revTPSS gives TiNbCo$_6$ [No. 123] a near-Fermi-level density of states (DOS, window half-width ≈ 0.4 eV) of 1.141 states/eV per atom.
DFT (PBE) predicts that Nb substituting for Mo in MoW3 [I4/mmm] (under +1% of biaxial strain in the (001) plane, 25% Nb) has a near-Fermi-level density of states (DOS, window half-width ≈ 0.4 eV) of 0.469 states/eV per atom.
HSE06@PBE predicts that a (11-20) film of CsBiF6 (about 8 Å thick, with Cl for the outermost F) has a calculated energy gap of 3.83 eV.
RPBE+D3 gives a Sb substitutional in sulfur [No. 154] (sublattice concentration 1/27) a M$_{tot}$ per cell of 1 μ_B and a largest local magnetic moment (spin contribution) of 0.315 μ_B.
DFT (PBE) predicts that cubic dititanium carbide has a lattice parameter a of 8.636 Å. In the lab, it shows a = 8.6 Å (ordered carbon vacancies, 33 at.% C).
PET-OMAD-S (machine-learned potential) gives ZrTi2C [P63/mmc] an elastic stiffness c44 of 29.86 GPa.
DFT (PBEsol) predicts that SnGeSi8 [P1] has an avg. distance from Sn to its 4 NNs of 2.569 Å.
r2SCAN+rVV10 gives Sb substituting for Te in cinnabar CdTe [P3121] (1 in 12) (remark: doubtful: it includes the strain energy of another functional's geometry) a substitutional energy of 1.51 eV.
HSE06@PBE gives the HZO(110) surface [No. 88] (d$_{slab}$ = 7.1 Å) a calculated min. direct gap of 5.615 eV.
DFT (PBEsol) gives the Mg$_5$S$_3$Te$_2$(100) surface [No. 119] (d$_{slab}$ = 6.4 Å) an ionization potential of 5.13 eV.
r2SCAN+rVV10 gives an atomically thin sheet of SnBiSbTe$_4$ [No. 12] (2 monolayers) a conduction band minimum below the vacuum level of 4.31 eV.
WC gives Mn2SbBi [P-6m2] a net magnetization of 1.71 Bohr magnetons per atom.
PBE0@PBE predicts that an atomically thin sheet of MoSSe [No. 164] (2 monolayers) (remark: doubtful) has an ionization potential of 6.42 eV.
MACE-MPA-0+D3(BJ) (machine-learned potential) predicts that AsSb$_3$Se$_6$ [No. 8] has an atomic volume of 25.1 Å3/atom.
DFT (PBE) gives RhPtPb$_4$ [No. 97] a lattice parameter a of 6.951 Å, a lattice parameter c of 5.889 Å, a mass density of 13.15 g/cm^3, an average nearest-neighbour interatomic distance of 2.975 Å and an avg. distance from Pt to its 10 NNs of 2.981 Å.
DFT (PBEsol) predicts that Ti$_2$CN [No. 166] has an atomic volume of 9.6 Å3/atom.